PtCu6 (R-3), neutral O interstitial, 28-atom cell; DFT (r2SCAN); largest atomic shift in the host crystal: 0.170 Å
BaPdTe, (110) film, about 11 Å thick (on the ordered crystal's own axes); hybrid DFT (HSE06); ionization potential: 3.7 eV
A15-type V3Ge, Sn(Ge) defect, 1 in 8; DFT (PBEsol); average DOS within approximately ±0.4 eV of the Fermi level: 1.251 states/eV per atom
CuAgNiCo5 (#3), V(Ni)^0 defect, 32-atom cell, from the pure elements; DFT (PBEsol); energy of formation: 1.3 eV
ZrScS (#129), (100) surface, 3.6 Å film; AM05; E_vac − E_F: 2.8 eV
SrHfO3 (P4/mbm); DD-r2SCANH; calculated bandgap energy: 6.2 eV [experiment: SrHfO3 (cubic perovskite, Pm-3m): band gap 6.1 eV]
HfS2 (#227); DFT (PBEsol); cell volume per atom: 22 A^3/atom
CaIrO3-type MgSiO3, (110) surface, 10.3 Å film; DFT (PBEsol); surface energy: 1.5 J m⁻²